First-principles data

At the r²SCAN level, B trapped at a vacancy of Nb in NbSi2 (P6222) (B next to 4 Si) (remark: not checked against measurements) shows an Eb of interstitial B to the vacancy (no ZPE, Eb > 0 for attraction) of 0.61 eV and an interstitial B–vacancy binding energy including zero-point energy (positive = attractive) of 0.61 eV. At the RPBE on rescaled r2SCAN geometries level, boron trapped by the silicon vacancy in Mo₃Si (Pm3̄n) (B next to 12 Mo) (remark: not checked against measurements) shows an Eb of interstitial B to the vacancy (no ZPE, Eb > 0 for attraction) of 4.82 eV and a vacancy trap binding energy for the boron interstitial (attraction positive, r2SCAN ZPVE included) of 4.89 eV.